With rev-vdW-DF2, we obtain for HCOO on iridium(111) with a Me-amd precoverage of 2.5 per nm² (1.61 nm² cell, Me-amd: N,N'-dimethylacetamidinate) a shortest bond from adsorbate O to surface Ir of 2.15 Å, a O-C bond length within the adsorbate of 1.26 Å and a C-H bond length within the adsorbate of 1.11 Å.